calcium ferrite-type CaAl2O4 (space group Pnma), +3% biaxial strain in the (001) plane, other dimensions held by r²SCANh => computed lowest direct band-gap energy E$_{dir}$ 6.516 eV
Cd$_{2}$InO$_{6}$Sb (space group #146), +2.25% axial strain along [0001] at fixed cross-section by hybrid DFT (HSE06) => computed lowest direct band-gap energy E$_{dir}$ 2.225 eV, m$_{h}$* (harmonic average over directions) 2.222 m₀, E$_{strain}$ 3.627 meV atom⁻¹, uniaxial stress (tension positive) 4.436 GPa
NaLi2Rh3S6 (space group R-3), +1.6% uniaxial strain along [0001], other dimensions held by DSH => computed lowest direct band-gap energy E$_{dir}$ 2.575 eV
KCO$_{2}$H (space group #63) by hybrid DFT (HSE06) => computed lowest direct band-gap energy E$_{dir}$ 6.197 eV, median optical transition energy 14.73 eV
CdPb$_{4}$S$_{5}$ (space group #71), lattice fixed to that of Pb$_{4}$CdSe$_{5}$ by hybrid DFT (HSE06) => computed lowest direct band-gap energy E$_{dir}$ 1.473 eV
InAl3Sb3As (space group P3m1), +2% biaxial strain in the (11-20) plane, other dimensions held by DFT (r2SCAN) (remark: doubtful: the gap is so narrow that the bands may be crossed or inverted) => computed lowest direct band-gap energy E$_{dir}$ 0.026 eV
α-O$_{3}$SiSr, +2.4% strain applied along the [010] axis by B3PW91 => computed lowest direct band-gap energy E$_{dir}$ 6.779 eV
CsRb2CdF5 (space group Immm), -2.25% biaxial strain in the (100) plane by hybrid DFT (HSE06) => computed lowest direct band-gap energy E$_{dir}$ 6.480 eV, E$_{strain}$ 5.623 meV atom⁻¹, average in-plane stress (tensile positive) -1.751 GPa